{"formula": "4H-carborundum", "case": "In incorporated on the Si sublattice, 4H polytype, charge 0, spin 1/2, on the hexagonal site of Si, about C1 symmetry, nucleus: C with 3 Si at 1.84 to 1.86 Å and 1 In at 2.13 Å, 3.47 Å from the atom with the most spin", "xc": "HSE06 hybrid DFT", "smallest-magnitude principal component of the carbon-13 HFC tensor [MHz]": -3.35, "middle principal component of the carbon-13 HFC tensor (ordered by magnitude) [MHz]": -3.63, "¹³C hyperfine tensor eigenvalue with the largest absolute value [MHz]": 50.7, "core contribution to A_iso(¹³C) [MHz]": -21.0}